Simulation summary

With r²SCAN, we obtain for an O vacancy near the interface of amorphous Al2O3 on amorphous SiO2 (4.4 Å into the amorphous Al2O3 from interface 1, at a site bonded to 3 Al, Fermi level at the VBM of amorphous Al2O3, against O2 molecules) (remark: one site in one model; includes a wider rearrangement of the stack; not checked against measurements) an E$_{form}$(q = +1) of 3.52 eV. With optB88-vdW//rev-vdW-DF2, we obtain for CH2CC adsorbed on Ru(0001) precovered with 3.9 O per nm² (1.02 nm² cell) (remark: the same calculation in rev-vdW-DF2 missed its lab check on clean surfaces) a ΔE$_{f}$ [CH$_{4}$(g)/H$_{2}$(g) reference] of 3.59 eV and a change in adsorption energy relative to the clean surface (positive = weaker binding) of 0.48 eV. Calculations on the nitrogen-on-oxygen substitutional defect in amorphous indium-gallium-zinc oxide (In:Ga:Zn molar ratio of 3:1:2) (Fermi level at E$_{c}$, reference states 1/2 N$_{2}$ and 1/2 O$_{2}$, first shell of the O site before defect formation: Ga 1.88 Å, Zn 1.98 Å, In 2.11 Å, In 2.27 Å) with DD-PBE0 (remark: a learned potential made the glass; not checked against measurements, and a related check on crystals missed; one site in one model; may include the glass's own relaxation) yield an E$_{form}$, charge state +1 of 5.61 eV and an E$_{form}$, charge state -1 of 3.12 eV. With r²SCAN, we obtain for a +2 charged peroxide defect (self-trapped holes) in amorphous InGaZnO$_{4}$ (within a few Å of an O site at E$_{V}$, initially d(O–Ga) = 1.79 Å and d(O–Zn) = 1.90, 2.05 Å, E$_{F}$ = E$_{C}$, vs. pristine film) (remark: a learned potential made the glass; not checked against measurements, and a related check on crystals missed; one site in one model; the holes would rather be in the valence band) an E$_{form}$, charge state +2 of 2.89 eV. With HSE06 (relaxed in HSE06), we obtain for interstitial Cl in amorphous In-Ga-O with an In/Ga atomic ratio of 1/5 (site with chloride when q = -1, Cl–Ga bond lengths 2.27 and 2.60 Å, n-type limit with E$_{F}$ at the CBM, vs. 1/2 Cl$_{2}$) (remark: a learned potential made the glass; not checked against measurements; one site in one model) an E$_{form}$, charge state -1 of -0.20 eV. Calculations on CCHN adsorbed on the Al/Ni-terminated NiAl(110) surface with rev-vdW-DF2 (remark: this method missed its lab check) yield a formation energy relative to CH$_{4}$(g), NH$_{3}$(g) and H$_{2}$(g) of 3.61 eV. With r²SCAN, we obtain for a substitutional nitrogen impurity (N_O) in an amorphous oxide of Ga and Zn in the atomic ratio 1:1 (O site originally coordinated by three Ga at 1.88, 1.88 and 1.97 Å, Fermi level at the CBM, relative to ½N$_{2}$ and ½O$_{2}$) (remark: a learned potential made the glass; not checked against measurements, and a related check on crystals missed; a single hole may be bound too weakly; one site in one model) an E$_{form}$, charge state 0 of 4.27 eV. With r²SCAN, we obtain for the fluorine-on-oxygen substitutional defect in amorphous indium-gallium-zinc oxide (In:Ga:Zn molar ratio of 3:2:1) (site: O, original coordination: 2 Ga (1.88, 1.89 Å) + 2 In (2.25, 2.29 Å), Fermi level: CBM, reference states: ½F$_{2}$ and ½O$_{2}$) (remark: a learned potential made the glass; not checked against measurements; one site in one model; includes a lasting rearrangement of the glass) an E$_{form}$, charge state -1 of 0.94 eV. Calculations on interstitial H in amorphous In-Ga-Zn oxide (In:Ga:Zn = 2:2:1) (mean over 3 sites with 2 Ga around the hydroxyl's O, Fermi level at the conduction band minimum, against ½H2) with HSE (remark: a learned potential made the glass; not checked against measurements) yield an E$_{form}$, charge state +1 of -0.66 eV. With optB88-vdW//rev-vdW-DF2, we obtain for SiIOC(CH$_{3}$)(CHC(CH$_{3}$)(O)) adsorbed on Co/Si-terminated CoSi(100) (remark: the same calculation in rev-vdW-DF2 missed its lab check; close to its periodic image, so may depend on the cell's size) an E$_{form}$ relative to CH$_{4}$, H$_{2}$O, SiH$_{4}$, HI and H$_{2}$ gases of 1.28 eV. With rev-vdW-DF2, we obtain for MoBr2 adsorbed on Mo(321) (remark: this method missed its lab check; some starts fell apart, so it may be short-lived) a formation energy, ΔE$_{form}$, using solid Mo, HBr gas and H$_{2}$ gas as references of -4.31 eV. Calculations on SiHOC(CH$_{3}$)(CHC(CH$_{3}$)(O))* on Si-terminated PtSi(011) (b < a < c setting) with rev-vdW-DF2 (remark: this method missed its lab check) yield an E$_{form}$ using CH$_{4}$, H$_{2}$O, SiH$_{4}$ and H$_{2}$ gases as references of 2.46 eV. With rev-vdW-DF2, we obtain for Al(C2H5)Cp adsorbed on Al-terminated γ-TiAl(110) (remark: this method missed its lab check; some starts fell apart, so it may be short-lived) a formation energy, ΔE$_{form}$, using solid Al, CH$_{4}$ gas and H$_{2}$ gas as references of 5.96 eV. Calculations on cyclo[CCH2CH2CHCHCHCH2CH] adsorbed on Al-terminated θ-CuAl2(001) with RPBE//rev-vdW-DF2 (remark: the same calculation in rev-vdW-DF2 missed its lab check) yield a ΔE$_{f}$ [CH$_{4}$(g)/H$_{2}$(g) reference] of 9.89 eV. Calculations on atomic oxygen on the (111) surface of iridium precovered with 1.9 ethylcyclopentadienyl groups per square nanometer (in-plane cell area 1.61 nm²) with r2SCAN+rVV10//rev-vdW-DF2 (remark: the same calculation in rev-vdW-DF2 missed its lab check on clean surfaces) yield a ΔE$_{f}$ [H$_{2}$O(g)/H$_{2}$(g) reference] of 0.39 eV. Calculations on interstitial N$_{2}$ in an amorphous In–Ga–Zn oxide with atomic ratio In:Ga:Zn = 2:1:2 (located by a void, where at net charge 0 it sits as N$_{2}$ in molecular form, one N free of metal bonds and the other forming a 2.34 Å Zn–N bond, electron chemical potential at the CBM, referred to gaseous N$_{2}$) with HSE (remark: a learned potential made the glass; not checked against measurements; without dispersion; one site in one model) yield an E$_{form}$, charge state 0 of 1.72 eV.